Calculated properties

Within HSE06 on r2SCAN geometries, an O atom (bonded to 2 In and 1 Zn; 1.56 Å from the defect) at interstitial H (charge -1; as a hydroxyl; nearest metals Zn at 2.5 Å, Zn at 2.6 Å, In at 2.7 Å, In at 2.7 Å and In at 2.8 Å) in amorphous In-Zn oxide (In:Zn = 5:1) (remark: such values missed their lab check; a learned potential made the glass; it may ionize in a larger cell; metals trap two of the electrons, and in HSE06 such forms are almost never as stable as charge +1) is found to have a ¹⁷O quadrupole coupling constant (C_Q) of 4.46 MHz.
The complex formed by a Zr-for-Hf substitution and a F-for-O substitution (Zr$_{Hf}$–F$_{O}$) in baddeleyite-type HfO$_2$ (charge 0, spin 1/2, on the O site with 3 Hf at a mean 2.08 Å, about C1 symmetry, nucleus: Hf with 7 O at 2.05 to 2.25 Å, 3.36 Å from the atom with the most spin) was studied in r2SCAN on HSE06 geometries, where its Voronoi spin population of the atom equals 0.027 electrons.
Within r2SCAN ΔSCF on r2SCAN+rVV10 geometries, an N atom (bonded to O and Si of the surface) of adsorbed atomic N on amorphous SiO2 with 4.1 Si-CH3 per nm² (coverage 0.69 per nm²) (remark: its lab check passed, but had no case like this; one small patch, and a learned potential made the glass; at best metastable, as a reacted form is lower; a bond of the surface opens; less sure, as electrons probably drifted into a level that the hole pulls down; about the mean of a spin-split line) is found to have a BE(N 1s) relative to E$_{vac}$ of the surface prior to adsorption (single-line experimental calibration) of 404.56 eV.
An O atom (neighbours Ga at 1.75 Å (which has 4 O), Ga at 1.79 Å (5 O)) in a-Ga-Zn-O (cation ratio Ga:Zn = 5:1) (no defects, quench #4, broadening = 1 eV, energy calibrated to expt. ZnO peak) was studied in LAK with a full core hole on r2SCAN geometries (remark: not checked against measurements; a learned potential made the glass), where its absolute height of the 1st of 3 peaks in the oxygen K-edge absorption spectrum equals 0.71 Mb, its O K-edge XAS intensity at the top of peak 2 of 3 (as a cross section) equals 0.86 Mb and its photoabsorption cross-section σ at the 3rd of 3 O K-edge peaks equals 0.41 Mb.
oxygen-vacancy–hydrogen complex near the interface of an amorphous HfO$_2$ film on amorphous SiO$_2$ (distance from interface 1 into the amorphous HfO$_2$: 0.3 Å) was studied in r2SCAN (remark: one site in one model; its depth differs with its charge; not checked against measurements), where its E$_b$(H) at constant q = -1 (vs. free H atom, E$_b$ > 0 means bound) equals 3.46 eV and its hydrogen binding energy (positive when bound, relative to the free atom) for E$_F$ at the bottom of the conduction band of amorphous HfO$_2$ equals 3.21 eV.
C on Al's site in Al2SbAs (P-4m2) (an ordered alloy, in the growth that favours it most, with chemical potentials relative to the elements of 0 eV for C and -0.48 eV for Al) was studied in r2SCAN+rVV10 with HSE06 band edges (remark: not checked against measurements), where its energy of formation for net charge +1 with the electron chemical potential at the VBM equals 3.77 eV, its energy of formation for net charge 0 with the electron chemical potential at the VBM equals 4.58 eV, its energy of formation for net charge -1 with the electron chemical potential at the VBM equals 5.75 eV and its formation energy (E$_F$ = E$_g$/2) equals 4.44 eV.
Within rev-vdW-DF2, Ti(C6H6)2 adsorbed on Si/Ti-terminated Ti5Si3(0001) (remark: this method missed its lab check) is found to have an adsorption energy (negative values indicate binding) of -2.57 eV and a formation energy w.r.t. Ti(s) + CH$_4$(g) + H$_2$(g) of 10.03 eV.
Within harmonic transition-state theory on r2SCAN+rVV10//rev-vdW-DF2, the reaction Al(CH3CH(CH2)CH3)(EtCp)* → Al(EtCp)* + CH3CH(CH2)CH3* on Al-terminated Ni2Al3(10-11) (remark: the same calculation in rev-vdW-DF2 missed its lab check on barriers) is found to have a log₁₀(k_−1/s⁻¹), reverse step, per site with θ = 1 for each reacting adsorbate, T = 300 °C of 4.0.
Within HSE06+D3(BJ)//r2SCAN+rVV10, a single Sn adatom on a MoTe$_2$ monolayer (remark: the same calculation in r2SCAN+rVV10 missed its lab check on metal adatoms; functionals disagree on its spin) is found to have an adatom adsorption energy E$_{ads}$ (gas-phase atom as zero, negative if bound) of -1.438 eV.
Within HSE06, Ag diffusing interstitially in rhombohedral LaAlO$_3$ (path: the lowest for long-range travel, charge +2) (remark: rough, as the host's stress is far from linear; depends on the cell's size; not checked against measurements) is found to have a migration volume (positive if pressure raises the barrier) of 4.7 Å^3.
Within ωB97M-V/SMD//B3LYP-D4, the first intermediate in the aqueous cleavage of the W-O bond of WO$_2$(OH)-OWO$_2$OH (a cluster model of WO$_3$) by H$_2$O$_2$ (keeping its O-O bond) (3 further explicit waters, etchant at 1 mol/L, a path on which the metal first binds the new group; at this point: with the bond whole and a new group other than water on the metal) is found to have a W(central)–O(leaving) Wiberg index of 0.77.
Within r2SCAN, the complex formed by a B monovacancy and a C-for-As substitution (V$_{B}$–C$_{As}$) in cubic BAs (minimum-energy configuration at every charge state) (remark: the spin is unsure; not checked against measurements) is found to have a lowest principal value of the force dipole tensor at defect charge q = -1, Fermi level at the top of the valence band (positive when it dilates the crystal) of -15.9 eV, an elastic dipole P$_{mid}$ (intermediate eigenvalue, positive for outward expansion of the crystal), charge -1, E$_F$ = VBM of -15.9 eV and a largest principal value of the elastic dipole tensor in charge state -1 with the Fermi level at the VBM (positive for lattice expansion) of -0.3 eV.
Within r2SCAN-D4/SMD//B3LYP-D4, oxidation of the Ge-Ge bond of cluster-model germanium, GeH(OH)$_2$-GeH$_3$, by H$_2$O$_2$ with added NH$_3$ in water (1 mol dm⁻³ preassociated etchant, 3 further water molecules treated explicitly, oxidation in more than one elementary step) (remark: this method missed its lab check; in ωB97M-V/SMD it lies below a neighboring minimum, so is no barrier from that side) is found to have a free energy of TS1 (Ge–O formation with H transfer) relative to the isolated reactants at 25 °C of 29.3 kJ mol⁻¹.
Within r2SCAN+rVV10, SnS-structured monolayer PbSnSSe with Sn and S uppermost and Pb and Se lowermost (geometry optimization started from a polar phase) (remark: not checked against measurements; another form is lower than the polar one) is found to have a cation effective charge over the full polar displacement of 4.3 e.
Cleavage through a sheet of Cd on Rh sites in the (111) plane of Rh (Fm-3m) (4.0 Cd per nm² or 1 per 4 primitive cells of the plane, neutral cell, cut between atomic planes 2.19 Å apart) was studied in RPBE on rescaled r2SCAN geometries (remark: not checked against measurements; may be of another magnetic state), where its relaxed cleavage energy (sum over both faces) equals 2.92 J/m2.
Within RPBE, an O adatom on Ru(10$\bar{1}$0) (remark: not checked against measurements; the program warned about an electronic state; the slab's magnetism may be an artefact) is found to have an adatom adsorption energy E$_{ads}$ (gas-phase atom as zero, negative if bound) of -5.300 eV.
Within r2SCAN, a Zn atom (bonded to 3 O; to 4 O without the defect; 1.53 Å from the defect) at an O vacancy (charge 0; the missing O was bonded to 1 In and 3 Zn; nearest metals Zn at 1.5 Å, Zn at 1.5 Å, In at 2.1 Å, Zn at 2.5 Å and Zn at 3.0 Å) in a-In-Zn-O (cation ratio In:Zn = 1:3) (remark: such values missed their lab check; a learned potential made the glass; it may ionize in a larger cell; the sign means little, as η is near 1) is found to have a C_Q(⁶⁷Zn) of 12.5 MHz and an EFG tensor asymmetry of 0.90.
Within r2SCAN, a Zn atom (bonded to 4 O; 3.75 Å from the defect) at an O vacancy (charge 0; the missing O was bonded to 2 Ga and 1 Zn; nearest metals Zn at 1.5 Å, Ga at 1.9 Å, Ga at 2.4 Å, Zn at 3.2 Å and Zn at 3.4 Å) in a-Ga-Zn-O (cation ratio Ga:Zn = 1:2) (remark: not checked against measurements; a learned potential made the glass; with the core hole its sign may differ) is found to have an initial-state contribution to the Zn 1s binding energy shift from the average over Zn atoms in the defect-free film of 0.51 eV and a defect-induced initial-state shift in the Zn 1s binding energy of the same atom of 0.06 eV.
Within r2SCAN, S on N's site next to S on N's site in wurtzite AlN (P63mc) (charge 0) (remark: such values missed their lab check) is found to have an initial-state ΔBE(N 1s) vs. defect-free crystal (single atom at r = 2.8 Å from defect center) of 0.23 eV, an initial-state ΔBE(N 1s) vs. defect-free crystal (single atom at r = 2.9 Å from defect center) of -0.59 eV, an initial-state ΔBE(N 1s) vs. defect-free crystal (single atom at r = 3.5 Å from defect center) of -0.05 eV, an initial-state N 1s ΔBE referenced to the defect-free host (1 atom, distance to defect center 4.1 Å, algebraic minimum over 2 nonequivalent sites at that distance) of -0.09 eV, an initial-state N 1s core-level shift (CLS, binding-energy scale) from pristine bulk for one atom in the shell 4.1 Å from the defect center, higher in value of the shell's 2 site classes of 0.10 eV and an initial-state ΔBE(N 1s) vs. defect-free crystal (single atom at r = 4.3 Å from defect center) of -0.68 eV.
The reaction Zn(C2H5)2(g) → ZnC2H5* + C2H5* (dissociative adsorption; ZnC2H5 goes to the N atom and C2H5 to the In atom) at two bonded surface atoms (bare In and bare N) on clean InN(10-10) (1.61 nm² cell) was studied in RPBE//r2SCAN+rVV10 (remark: not checked against measurements), where its pre-reaction adsorption energy, negative when bound equals -0.28 eV and its reaction energy ΔE, separated reactants → product equals -1.46 eV.
Within harmonic transition-state theory on rev-vdW-DF2, the elementary step Si$_2$H$_6$(ads) + Cl(ads) → SiH$_3$SiH$_2$(ads) + HCl(ads) on tetragonal MoSi$_2$(112) (Si termination) precovered with 4.8 Cl nm⁻² (1.24 nm² of surface per periodic cell) (remark: this method missed its lab check on clean surfaces' barriers; the surface itself rearranges; the layer rearranges into a higher form than its reference, and a lower one may exist) is found to have a log₁₀(k$_1$/s⁻¹), forward step, per site with θ = 1 for each adsorbed reactant, T = 200 °C of 0.6, a log₁₀(k$_1$/s⁻¹), forward step, per site with θ = 1 for each adsorbed reactant, T = 300 °C of 2.8, a log₁₀(k$_1$/s⁻¹), forward step, per site with θ = 1 for each adsorbed reactant, T = 400 °C of 4.3 and a log₁₀(k_−1/s⁻¹), reverse step, per site with θ = 1 for each reacting adsorbate, T = 300 °C of 6.8.
Within PBEsol ΔSCF on r2SCAN geometries, the complex formed by a La-for-Al substitution and a F-for-O substitution (La$_{Al}$–F$_{O}$) in corundum (Al$_2$O$_3$) (charge -1, atom: F with 2 Al at 1.81 to 2.03 Å, 4 O at 2.17 to 2.29 Å and 1 La at 2.33 Å, part of the defect) (remark: such values missed their lab check, which had only other elements) is found to have a F 1s core-level shift with respect to F_O in the +1 charge state of -3.71 eV.
N substituting for O in a TiN(001)/monoclinic HfO$_2$(010)/TiN(001) stack carrying 7.5 extra O atoms per nm² (within the monoclinic HfO$_2$ layer, d = 7.4 Å from the electrode's outermost plane, interface 1, 3 Hf neighbours, 9.4×10¹³ cm^-2) was studied in HSE06 (remark: one site in one model; far spins add noise; not checked against measurements), where its E$_{form}$ (E$_F$ = electrode Fermi level, μ referenced to molecular N$_2$ and O$_2$) equals 4.21 eV.
A surface Si atom (bonded to 3 C, and to S of the adsorbate; 0.1 Å below the adsorbate-free surface's top heavy atom) beside intact adsorbed EtSH on clean hexagonal 4H-SiC(11$\bar{2}$0) (surface coverage 0.93 nm⁻²) was studied in HSE06 ΔSCF on r2SCAN+rVV10 geometries (remark: its lab check passed, but had no case like this; at best metastable, as a reacted form is lower), where its BE(Si 2p3/2) relative to E$_{vac}$ of the surface prior to adsorption (single-line experimental calibration) equals 105.72 eV and its Si 2p3/2 core-level shift with respect to the substrate line equals 0.16 eV.
A Fe-for-Y substitution (Fe$_{Y}$) in YAG (Y$_3$Al$_5$O$_{12}$) was studied in DD-RSH-CAM (remark: this method missed its lab check on levels), where its 300 K emission peak width (FWHM) for capture of a VBM hole by the -1 charge state equals 0.76 eV.
Within ωB97X-D3(BJ), the product complex of the gas-phase protolysis Rh(EtCp)(chd) + PH3 → Rh(PH2)(chd) + EtCpH (singlet; EtCpH: 1-ethylcyclopentadiene, chd: 1,3-cyclohexadiene) is found to have a d(H–C) for the bond formed by the reaction of 1.10 Å and a Mayer bond order (MBO) of the H–C bond created during the reaction of 0.94.
The complex formed by a Hf monovacancy and a W-for-Hf substitution (V$_{Hf}$–W$_{Hf}$) in ordered Hf$_{0.5}$Zr$_{0.5}$O$_2$ (Pc) (polar orthorhombic phase, Hf and Zr in alternate (001) planes, charge -1, spin 1/2, about C1 symmetry, nucleus: O with 2 Zr at 2.15 to 2.28 Å, 2 Hf at 2.17 to 2.25 Å and 1 O at 2.23 Å, 2.23 Å from the atom with the most spin) was studied in DD-PBE0 on HSE06 geometries (remark: this charge is never the stable one), where its ¹⁷O A$_{iso}$ equals -45.0 MHz, its A$_{dip}$(¹⁷O) (A∥ = A$_{iso}$ + 2A_dip) equals -26.8 MHz, its C$_Q$(¹⁷O) equals -2.05 MHz and its Voronoi spin population of the atom equals 0.157 electrons.
CCHCHCHCC on Si-terminated tetragonal WSi$_2$(112) with 14.5 preadsorbed Si atoms/nm² (1.24 nm² of surface per periodic cell) was studied in r2SCAN+rVV10//rev-vdW-DF2 (remark: the same calculation in rev-vdW-DF2 missed its lab check on clean surfaces; the surface itself rearranges; the layer rearranges into a higher form than its reference, and a lower one may exist; the search may have missed a lower arrangement of the layer; the clean surface was searched harder than the layer), where its ΔΔE_ads vs. clean surface (positive = weaker binding) equals 0.32 eV.
A Zn atom (bonded to 5 O; 2.74 Å from the defect) at an O vacancy holding two H (charge +2; as one H on metal and a hydroxyl; the missing O was bonded to 1 In and 2 Zn; nearest metals Zn at 1.9 Å, Zn at 2.0 Å, In at 2.2 Å, Zn at 2.7 Å and Zn at 3.1 Å) in amorphous In-Ga-Zn oxide (In:Ga:Zn = 5:1:6) was studied in LAK on r2SCAN geometries (remark: such values missed their lab check; a learned potential made the glass; the sign means little, as η is near 1), where its C_Q(⁶⁷Zn) equals 24.8 MHz.
Within HSE06-D3(BJ)//r2SCAN+rVV10 with a CCSD(T) cluster correction, the etch step (*Si)2(*SiF)SiF + F(g) → (*Si)(*SiF)SiF2 + *Si• (F• breaking the Si-Si back bond; biaxially strained by -2%) on Si(100) 2×1 with both atoms of every dimer bearing one F (simulation cell with a 1.14 nm² cross-section parallel to the surface) (remark: not checked against measurements; its electronic state is in doubt) is found to have a ΔE$_{rxn}$ (separated reactants → product) of -3.36 eV.
Within LAK on r2SCAN geometries, an O atom (bonded to 1 Ga and 2 Zn; to 1 Ga and 3 Zn without the defect; 2.35 Å from the defect) at an O vacancy holding two H (charge 0; as two H on metals; the missing O was bonded to 2 In and 2 Zn; nearest metals In at 2.0 Å, Zn at 2.0 Å, Zn at 2.2 Å, In at 2.7 Å and Ga at 3.3 Å) in amorphous InGaZnO$_4$ generated with a cooling rate of 3 K/ps (remark: such values missed their lab check; a learned potential made the glass) is found to have a ¹⁷O quadrupole coupling constant (C_Q) of 5.01 MHz.
Within r2SCAN, an In atom (neighbours O at 2.05, 2.10, 2.12, 2.13 and 2.21 Å; nearest metal Ga at 3.04 Å; 4.11 Å from the defect) at an O vacancy (charge +1; the missing O was bonded to 1 In and 2 Ga; nearest metals Ga at 1.8 Å, In at 2.0 Å, Ga at 2.2 Å, Zn at 3.0 Å and In at 3.2 Å) in amorphous In-Ga-Zn-O (In:Ga:Zn = 2:3:1) (remark: a learned potential made the glass; this form is never the stable one in HSE06) is found to have a s-projected atomic spin population (PAW sphere) of 0.002 electrons, a p-electron spin moment of the atom within its PAW sphere of 0.002 electrons and a l = 2 spin population in the atom's PAW augmentation sphere of 0.001 electrons.